## Ru (0001), bare, reaction C3H7O* + H2O → iPrOH + OH* at a full inhibitor layer of isopropanol (bound by iPrOH → C3H7O* + ½ H2; 3.8 per nm²), lateral cell area: 1.57 nm²
RPBE//r2SCAN+rVV10 results
remark: r2SCAN+rVV10 missed its lab check on layers' densities and losses; a lower path may exist; a structure isn't fully relaxed; includes a rearrangement of the surface
activation barrier (from the adsorbed state): 0.57 eV

## Mo (110), bare, reaction C5H14NSi* → CH2* + C4H12NSi* at a full inhibitor layer of (dimethylamino)trimethylsilane (bound by SiMe3(NMe2) → SiC5H14N* + ½ H2; 2.0 per nm²), lateral cell area: 1.54 nm²
RPBE//r2SCAN+rVV10 results
remark: r2SCAN+rVV10 missed its lab check on layers' densities and losses
activation barrier: 0.44 eV

## bare Cu(111), reaction Hf(MeCp)2Me2 → C14H19Hf* + H* (by C-H scission; Hf(MeCp)2Me2 = dimethylbis(methylcyclopentadienyl)hafnium), 1.48 nm² cell
r2SCAN+rVV10 results
remark: this method missed its lab check on barriers
activation barrier (from the adsorbed state): 1.26 eV
transition-state energy (relative to the separated reactants): 0.11 eV

## Si(100)(2×1) saturated with one NH₂/H pair per dimer (all NH₂ on one side of the row), reaction N-H* + Ru(dmbd)(CO)3 → N-Ru(CO)3(dmbd·H)* (Ru(dmbd)(CO)3 = tricarbonyl(2,3-dimethylbutadiene)ruthenium), lateral cell area: 1.18 nm²
rev-vdW-DF2//r2SCAN+rVV10 results
remark: r2SCAN+rVV10 missed its lab check on barriers; a lower path may exist
activation barrier (from the adsorbed state): 1.67 eV
transition-state energy (relative to the separated reactants): 1.11 eV

## bare cubic TaN(100), distorted, reaction Mo(C6H6)2 → C12H11Mo* + H* (by C-H scission, on the surface's metal atoms), lateral cell area: 1.54 nm²
optB88-vdW//r2SCAN+rVV10 results
remark: r2SCAN+rVV10 missed its lab check on barriers; a lower, reacted state exists; a structure isn't fully relaxed; its electronic state is in doubt; the ideal slab's distortion is peculiar to this cell; the saddle may be that of another motion
activation barrier (from the adsorbed state): 1.50 eV

## α-cristobalite SiO₂(101) (Si-H coverage 4.9 nm⁻²), reaction Ru(PhEt)(Et-chd) → Ru(PhEt)* + Et-chd (with further changes of bonds; Ru(PhEt)(Et-chd) = (1-ethyl-1,4-cyclohexadiene)(ethylbenzene)ruthenium), lateral cell area: 1.63 nm²
HSE06-D3(BJ)//r2SCAN+rVV10 results
remark: r2SCAN+rVV10 missed its lab check on barriers; a lower path may exist; from a constrained structure, not a true saddle
activation barrier (from the adsorbed state): 1.48 eV
transition-state energy (relative to the separated reactants): 0.65 eV

## clean NiSi(010) (Pnma setting, b the shortest axis), reaction Ru(dmbd)(CO)3 → Ru(dmbd)(CO)2* + CO* (Ru(dmbd)(CO)3 = tricarbonyl(2,3-dimethylbutadiene)ruthenium), lateral cell area: 1.13 nm²
RPBE//r2SCAN+rVV10 results
remark: r2SCAN+rVV10 missed its lab check on barriers; a lower, reacted state exists; includes a rearrangement of the surface; the slab has a lower form
activation barrier (from the adsorbed state): -0.22 eV

## non-crystalline RuO₂ skin on Ru(0001) carrying 3.8 OH groups per nm² (native oxide of ruthenium, modelled), reaction C4H9S* → C4H8 + S* + H* at a full inhibitor layer of butanethiol (bound by BuSH + OH* → C4H9S* + H2O; 3.8 per nm²), lateral cell area: 1.57 nm²
rev-vdW-DF2//r2SCAN+rVV10 results
remark: r2SCAN+rVV10 missed its lab check on layers' densities and losses; its electronic state is in doubt; one patch of a glass that a learned potential made
activation barrier: 1.68 eV
reaction energy (to the adsorbed products): 0.93 eV
reaction energy (to the separated products): 1.57 eV
desorption energy of the gaseous product: 0.65 eV

## amorphous WO3 with 4.1 OH per nm² (a model of tungsten's native oxide), carrying the product of O-H* + Ru(dmbd)(CO)3 → O-Ru(CO)3(dmbd·H)*, reaction Ru(CO)3(dmbd·H)* + H2 → Ru(CO)2(dmbd·H)(H2)* + CO, lateral cell area: 1.46 nm²
optB88-vdW//r2SCAN+rVV10 results
remark: not checked against measurements; one patch of a glass that a learned potential made; the ligand could probably leave far faster unaided; the saddle may be that of another motion
activation barrier (from the adsorbed state): 1.34 eV
transition-state energy (relative to the separated reactants): 1.18 eV

## bare Co(0001), reaction Co(CO)3(NO) → Co(CO)3* + NO*, 0.84 nm² cell
r2SCAN+rVV10 results
remark: this method missed its lab check on barriers
activation barrier (from the adsorbed state): 0.36 eV
transition-state energy (relative to the separated reactants): -2.31 eV

## pristine TiN(100), reaction [C5H7O2]* + Ru(cymene)(chd) → [C5H7O2]Ru(cymene)* + chd (Ru(cymene)(chd) = (1,3-cyclohexadiene)(p-cymene)ruthenium) at a full inhibitor layer of acetylacetone (enol) (bound by Hacac → C5H7O2* + ½ H2; 3.4 per nm²), lateral cell area: 1.78 nm²
r2SCAN+rVV10 results
remark: not checked against measurements; from a constrained structure, not a true saddle; its electronic state is in doubt
activation barrier (from the adsorbed state): 5.44 eV

## a-Si₃N₄ with 4.3 NH₂/nm² and 4.3 NH/nm², reaction N-H* + Ir(acac)3 → N-Ir(acac)2* + Hacac (Ir(acac)3 = tris(acetylacetonato)iridium), lateral cell area: 2.33 nm²
ωB97M-V//r2SCAN+rVV10 results
remark: r2SCAN+rVV10 missed its lab check on barriers; its edge-sharing tetrahedra may be unusually reactive; one patch of a glass that a learned potential made; the slab has a lower form
activation barrier (from the adsorbed state): 1.75 eV
transition-state energy (relative to the separated reactants): 0.57 eV